Simulation summary

Formula & Space group & Theory & Remark & Energy relative to the composition-weighted average of Ti3In and Ti3Hf in their P63/mmc forms [meV/atom] \\
\hline
Ti6HfIn intermetallic & Amm2 & SCAN+rVV10 & doubtful: it includes the strain energy of another functional's geometry & 53.92 \\